Calculated properties

Q: What does r²SCAN give for an O atom (bonded to 3 In and 1 Ga; 2.78 Å from the defect) at interstitial H (charge -1; as a hydroxyl; nearest metals Ga at 2.4 Å, In at 2.5 Å, In at 2.7 Å, In at 2.7 Å and In at 2.8 Å) in amorphous ternary oxide containing indium and gallium in a mole ratio of 2 to 1 (remark: such values missed their lab check; a learned potential made the glass; metals trap two of the electrons, and in HSE06 such forms are almost never as stable as charge +1; the sign means little, as η is near 1)?
A: The ¹⁷O quadrupole coupling constant (C_Q) is -2.19 MHz and the electric field gradient asymmetry parameter is 0.94.

Q: What does LAK on r2SCAN geometries give for an O atom (bonded to 2 In, 1 Ga and 1 Zn at 1.89 to 2.30 Å) in non-crystalline In–Ga–Zn oxide with [In]:[Ga]:[Zn] = 2:3:1 (defect-free, quenched sample 3) (remark: such values missed their lab check; a learned potential made the glass; the sign means little, as η is near 1)?
A: The ¹⁷O quadrupole coupling constant (C_Q) is -1.55 MHz.